Ba1 O4 Pu1 [Pbcm]; r²SCAN; VB effective density of states at 300 K: 9.3e+20 per cm³; E(VB) − E(VB−1) in the spin channel of the valence-band maximum: 0.00 eV; separation of the valence-band edges of the two spin channels: 0.98 eV
Ag2 Br8 Mn1 Rb3 [P-3m1]; r²SCAN+U+rVV10; Ag magnetic moment: -0.09 μB; Mn magnetic moment: 4.29 μB